First-principles data

We ran HSE06 on the As-As pair (As_N–As_N) in wurtzite GaN (charge +1, spin 1/2, about Cs symmetry, nucleus: Ga with 4 N at 1.95 to 1.96 Å, 3.31 Å from the atom with the most spin, mean of 2 alike) and found that its nuclear quadrupole coupling constant (NQCC) of gallium-69 is 5.27 MHz, its η is 0.30, its spin-up minus spin-down electron count in the atom's Voronoi cell is 0.001 electrons, its p-orbital spin population in the atom's PAW sphere is 0.001 electrons and its integrated d spin density inside the atomic PAW sphere is 0.001 electrons.